Computed values

Pt2Si (diplatinum silicide) (space group I4/mmm, no. 139), (100)-plane biaxial strain: +2.4% by HSE06 hybrid DFT => electronic density of states near the Fermi level (within about 0.2 eV) 0.199 states/eV per atom, ⟨vF⟩ 13.18 10⁵ m/s, energy difference ΔE with respect to the unstrained lattice 12.14 meV/atom, half-trace of the in-plane stress tensor (compression negative) 4.439 GPa